Simulation summary

orthorhombic (SCl2)(Br2) [Pmmn]
functional: DD-r²SCANH with spin-orbit coupling
excess of the least direct gap over the band gap by DD-r2SCANH: 0.00 eV

monoclinic Ti2O3(OH)2·2H2O [C2/m]
functional: r²SCAN+rVV10
volume: 8.4 Å³/atom

Zr4Ni4Pb3Bi [P-43m]
functional: r²SCAN, quasi-harmonic to first order
mean linear thermal expansion at 300 K by r2SCAN: 9.5 10⁻⁶/K
mean linear thermal expansion from 300 to 1000 K by r2SCAN: 9.9 10⁻⁶/K
mean Grüneisen parameter at 300 K by r2SCAN: 1.70
thermal pressure coefficient at 300 K by r2SCAN: 3.40 MPa/K

KCo2Se2 [I4/mmm]
functional: r²SCAN+rVV10
remark: the magnetic order is undecided
net magnetic moment: 0.00 μB/atom

tetragonal CsFeO2 [I-42d]
functional: r²SCAN+U
density: 4.94 g/cm³
energy above competing phases: -107 meV/atom

tetragonal FeRh3 [I4/mmm]
functional: r2SCAN
calculated band gap: 0.00 eV

rhombohedral Ni3CdBiS2 [R-3m]
functional: r2SCAN
energy above competing phases: 43 meV/atom
states at Fermi level: 0.35 per eV per atom

hexagonal Tl3CuSn2S6 [P63]
functional: r2SCAN
volume: 24.0 Å³/atom

BaPtGe2 [Cmcm]
functional: a learned potential, harmonic, on a structure that the potential relaxed and DFT didn't
lowest optical phonon at Γ (negative if imaginary) by a learned potential: 77 cm⁻¹
highest phonon at Γ without the LO shift by a learned potential: 215 cm⁻¹
lowest phonon among the waves that double the cell (negative if imaginary) by a learned potential: 32 cm⁻¹
most imaginary phonon (negative, or 0 if there is none) by a learned potential: 0 cm⁻¹
top of the phonon spectrum by a learned potential: 215 cm⁻¹
mean phonon frequency by a learned potential: 124 cm⁻¹

cubic URe3C [Pm-3m]
functional: r²SCAN, for the best-conducting or the mean polarisation
remark: above a zero of ε1 at 0.54 eV that is too damped to count
energy of the lowest plasmon for the best-conducting or the mean polarisation: 22.00 eV

rhombohedral Th3ScPb3Bi [R3m]
functional: r2SCAN
volume: 32.3 Å³/atom

cubic NiIrBe2 [Fm-3m]
functional: r2SCAN
density: 11.42 g/cm³
energy above competing phases: -72 meV/atom
cohesive energy: 5.44 eV/atom
states at Fermi level: 0.24 per eV per atom